## (1̄11)-oriented monoclinic ZrO₂ after surface hydroxylation (4.5 × 10¹⁴ OH/cm² in bridging sites), C atom (in C2F3O2; bonded to 2 O and C) of reacted CF3COOH (split into C2F3O2 (on Zr) and H (on O)), adsorbate coverage of 0.75 per nm²
r2SCAN on r2SCAN+rVV10 geometries results
remark: other products may be lower; less sure, as electrons probably drifted into a level that the hole pulls down
atoms-in-molecules (AIM) charge on C with the core vacancy present and its charge counted: 0.58 e
adsorbate's uptake of Bader electrons in response to core ionisation (overstates the charge transfer): 0.32